First-principles data

According to r2SCAN+rVV10, the band of the Si-N stretch of NH2 bonded to Si (mixed with the motion of the slab's own bonds; rock of NH2 bonded to Si; 7 modes per cell) at the reacting site after the step N-MoF5* + NH3 → N-MoF4(NH2)* + HF (earlier: MoF6 binds at N-H and loses F as HF; one surface proton had also moved) on β-Si₃N₄(0001) with surface densities of 6.0 nm⁻² for NH₂ and 6.0 nm⁻² for NH (slab model with a cell area of 1.5 nm²) (remark: such values missed their lab check in r2SCAN+rVV10; the product may have lower forms) has an ω_harm (lowest mode of the band) of 845 cm⁻¹, an ω_harm (highest mode of the band) of 913 cm⁻¹, a harmonic vibrational wavenumber for light polarised along the surface normal of 887 cm⁻¹ and an ω_harm (E ∥ surface) of 882 cm⁻¹. According to r2SCAN+rVV10, the band of the Si-O stretch of OH bonded to Si (mixed with the bend of OH bonded to Si; motion of the slab's own bonds; 5 modes per cell) at the reacting site before the step O-SiMe3* + HfCl4 → O-HfCl3* + SiMe3Cl (earlier: SiMe3(NMe2) binds at O-H and loses NMe2 as HNMe2) on (101) surface of α-cristobalite SiO₂ with 4.9 Q³ silanols/nm² (slab model with a cell area of 1.6 nm²) (remark: such values missed their lab check in r2SCAN+rVV10) has an ω_harm (lowest mode of the band) of 894 cm⁻¹ and an ω_harm (highest mode of the band) of 976 cm⁻¹. According to r2SCAN+rVV10, the band of the bend of CH bonded to two C and Ru (mixed with the C-C stretch of CH bonded to two C and Ru; the highest in wavenumber of 6 such; 2 modes per cell) at the reacting site before the step C5H5* + H* → CpH (earlier: CpH dissociates at a bond to H) on pristine Ru(0001) (slab model with a cell area of 1.0 nm²) (remark: such values missed their lab check in r2SCAN+rVV10) has an ω_harm (lowest mode of the band) of 1364 cm⁻¹ and an ω_harm (highest mode of the band) of 1382 cm⁻¹. At the r2SCAN+rVV10 level, the band of the in-plane vibration of H bonded to three Mo (mixed with the up-and-down vibration of H bonded to three Mo; 2 modes per cell) at the reacting site after the step SiH4 → SiH3* + H* on bare Mo(110) (1.1 nm² cell) (remark: such values missed their lab check in r2SCAN+rVV10; the product may have lower forms) shows an ω_harm (lowest mode of the band) of 760 cm⁻¹ and an ω_harm (highest mode of the band) of 780 cm⁻¹.